Simulation summary

PBE run on W3Mo(0 1 0) surface in Cmmm, #65, 9.0-Å-thick slab finished: average nearest-neighbor distance = 2.685 Å, film thickness t from the outermost nuclear positions = 6.608 Å, minimum distance between any two atoms = 2.673 Å